Simulation summary

cubic RhAl (space group Pm$\bar{3}$m), Ar$_\text{i}$ defect, at 1 bar Ar, assuming no compound formation by RPBE on rescaled r²SCAN geometries (remark: not checked against measurements; the small cell strains the interstitial, raising its energy) → log10 of the equilibrium concentration of dissolved Ar in atoms per host atom at 100 °C -180.0, log10 of the equilibrium concentration of dissolved Ar in atoms per host atom at 400 °C -102.6, log10 of the equilibrium concentration of dissolved Ar in atoms per host atom at 800 °C -66.7
cubic WN (space group Pm$\bar{3}$m), Ar$_\text{i}$ defect, Ar on the N site with that N pushed off-site, p(Ar) = 1 bar, provided no compound forms by PBEsol on rescaled r²SCAN geometries (remark: not checked against measurements; the lowest interstitial has a host atom off its site, which may take a high barrier to reach; in the undisturbed crystal it would dissolve less, bind to vacancies much more strongly and perhaps move faster; the small cell strains the interstitial, raising its energy) → log10 of the equilibrium concentration of dissolved Ar in atoms per host atom at 100 °C -126.7, log10 of the equilibrium concentration of dissolved Ar in atoms per host atom at 400 °C -73.0, log10 of the equilibrium concentration of dissolved Ar in atoms per host atom at 800 °C -48.0
cubic RuSi (space group Pm$\bar{3}$m), Ar$_\text{i}$ defect, Ar on the Si site with that Si pushed off-site, p(Ar) = 1 bar, provided no compound forms by RPBE on rescaled r²SCAN geometries (remark: not checked against measurements; the small cell strains the interstitial, raising its energy) → log10 of the equilibrium concentration of dissolved Ar in atoms per host atom at 100 °C -182.4, log10 of the equilibrium concentration of dissolved Ar in atoms per host atom at 400 °C -103.8, log10 of the equilibrium concentration of dissolved Ar in atoms per host atom at 800 °C -67.3
ZrSi2 (space group Cmcm), interstitial Ar, Ar takes a site of Si and pushes that atom out, under 1 bar of Ar, if no compound forms by PBEsol on rescaled r²SCAN geometries (remark: not checked against measurements) → log10 of the equilibrium concentration of dissolved Ar in atoms per host atom at 100 °C -116.7, log10 of the equilibrium concentration of dissolved Ar in atoms per host atom at 400 °C -67.6, log10 of the equilibrium concentration of dissolved Ar in atoms per host atom at 800 °C -44.9
IrAl (space group Pm-3m), interstitial Ar, under 1 bar of Ar, if no compound forms by PBEsol on rescaled r²SCAN geometries (remark: not checked against measurements; the real crystal is probably full of vacancies, unlike this ideal one; the small cell strains the interstitial, raising its energy) → log10 of the equilibrium concentration of dissolved Ar in atoms per host atom at 100 °C -196.2, log10 of the equilibrium concentration of dissolved Ar in atoms per host atom at 400 °C -111.7, log10 of the equilibrium concentration of dissolved Ar in atoms per host atom at 800 °C -72.4